Computed values

r²SCAN+U gives LaU2O6 (P21) an electron mass (along b) of 5.9 m_e, an electron mass (along a) of 8.1 m_e and an electron mass (normal to the ab plane) of 35 m_e.
DFT-r2SCAN gives SrNiP (P63/mmc) a permittivity at 633 nm (ε1) of -0.38 and a permittivity at 633 nm (ε2) of 6.7.
r²SCAN+SOC predicts that Na2Al2O(BO3)2 (Cc) has a valence spin splitting of 2 meV and a conduction spin splitting of 0.00 meV.
r²SCAN+rVV10 gives Y5Se5S2 (C2/m) a states at the Fermi level of 0.13 per eV per atom.
DFT-r2SCAN predicts that Ta3Ir5 (Cmmm) has a resistivity times mean free path along worst axis of 17.0 ×10⁻¹⁶ Ω m².
DFT-HSE06 predicts that MnFeI6 (C2/m) has a sizes of the largest moments within atomic spheres (Mn) of 4.37 μB, a sizes of the largest moments within atomic spheres (Fe) of 3.94 μB and a sizes of the largest moments within atomic spheres (I) of 0.18 μB.
DFT-r2SCAN predicts that La2Mn2Si2N (C2/m) has a mean spins with what they induce (Mn) of 3.61 μB.
DFT-r2SCAN predicts that Ni14CuSn (Amm2) has a plasma frequency of 4.38 eV, a rms Fermi velocity of 2.68 ×10⁵ m/s, a resistivity times mean free path of 9.76 ×10⁻¹⁶ Ω m², a lowest plasma frequency of 4.23 eV, a highest plasma frequency of 4.50 eV and a resistivity times mean free path along best axis of 8.16 ×10⁻¹⁶ Ω m².
DFT-r2SCAN predicts that EuNpO4(OH)·H2O (P-1) has an electrons per atom (filled shells, Np 5f) of 3.7, a band centre from the Fermi level (filled shells, Np 5f) of -2.07 eV, an electrons per atom (filled shells, O 2p) of 4.6, a band centre from the Fermi level (filled shells, O 2p) of -3.33 eV, an electrons per atom (filled shells, H 1s) of 0.3 and a band centre from the Fermi level (filled shells, H 1s) of -7.63 eV.
DFT-r2SCAN predicts that Ca2CuRhN2 (Pmmm) has a mean interband ε2 from 800 to 2500 nm of 7.8.
DFT-r2SCAN gives Ba2Ag5Ga4 (Fmmm) an electrons per atom (filled shells, Ba 5p) of 6.0, a band centre from the Fermi level (filled shells, Ba 5p) of -14.00 eV, an electrons per atom (filled shells, Ag 4d) of 9.8, a band centre from the Fermi level (filled shells, Ag 4d) of -5.20 eV, an electrons per atom (filled shells, Ga 4s) of 1.5 and a band centre from the Fermi level (filled shells, Ga 4s) of -6.24 eV.
DFT-HSE06 gives CuMnFeTe3 (P21/m) a theoretical band gap of 0.00 eV.
DFT-r2SCAN gives ScVRh4Ga2 (P4/mmm) a reflectance (450 nm) of 43 %, a reflectance (550 nm) of 48 %, a reflectance (633 nm) of 52 % and a reflectance (650 nm) of 52 %.
DFT-r2SCAN predicts that Y3ScMg4 (P4/mmm) has a net magnetic moment of 0.01 μB per atom.
r²SCAN+rVV10 gives Sr2GaSnTe5 (Cmc21) a nearest neighbours (Ga–Te) of 2.59 Å, a nearest neighbours (Sn–Te) of 2.87 Å and a nearest neighbours (Sr–Te) of 3.32 Å.
r²SCAN+rVV10 predicts that Np(HF2)F4 (C2/m) has a net magnetic moment of 0.25 μB per atom.